When the band of the antisymmetric Ga-C stretch of CH3 bonded to Ga (one mode per cell) at the reacting site after the step O-H* + GaMe3 → O-GaMe2* + CH4 on α-cristobalite SiO2(101) slab bearing 4.9 single silanols (≡Si-OH) per square nanometer of surface (1.6 nm² cell) is calculated with r2SCAN+rVV10 (remark: not checked against measurements; the product may have lower forms), the infrared intensity (per cell, field normal to the surface) is 1.2 km/mol.
When the band of the antisymmetric Si-Cl stretch of Cl bonded to Si (one mode per cell) at the reacting site after the step SiHCl3(g) → SiHCl2* + Cl* (at two bonded surface atoms (bare Si and bare Si)) on H/Si(110) (H-capped everywhere but the reacting site) (1.3 nm² cell) is calculated with rev-vdW-DF2 (remark: not checked against measurements; the product may have lower forms), the infrared intensity (per cell, field normal to the surface) is 1.1 km/mol.